[DD-PBE0 on HSE06 geometries] hexagonal GaN, Ga-on-N antisite defect (GaN), charge 0, spin 1, about C3v symmetry, nucleus: Ga with 4 N at 1.93 to 1.96 Å, 4.98 Å from the atom with the most spin, mean of 6 alike (remark: the isotropic part lacks core polarization): isotropic ⁶⁹Ga hyperfine coupling a = 25.2 MHz, axial ⁶⁹Ga hyperfine coupling b (A∥ = a + 2b) = 1.92 MHz